First-principles data

Formula  Space group  Case  Method  Result
Se2 Te1 Th1  Pm, no. 6  -  HSE06 with spin-orbit coupling where it matters, at 300 K  m*$_{DOS}$,h (HSE06) 2.12 m₀; HSE06 electron DOS mass 1.74 m₀
Ga2 Mg1 N2  R-3m, no. 166  -  HSE06 with spin-orbit coupling where it matters, at 300 K  m*$_{DOS}$,h (HSE06) 2.41 m₀
As1 Ca2 Na1 S4 Y2  C2/m, no. 12  carriers: holes  HSE06 with spin-orbit coupling where it matters, at 300 K  m*$_{DOS}$,h (HSE06) 0.66 m₀
O1 Tl2  P-3m1, no. 164  -  HSE06  m*$_{DOS}$,h (HSE06) 1.81 m₀; HSE06 electron DOS mass 0.85 m₀; HSE06 hole complexity factor 19.9; smallest principal hole effective mass (HSE06) 0.23 m₀; HSE06-calculated hole mass m$_{h}$ along the highest-mass direction 0.28 m₀; minimum same-k energy spacing between the topmost valence band and the next near the valence band maximum in HSE06 2.16 eV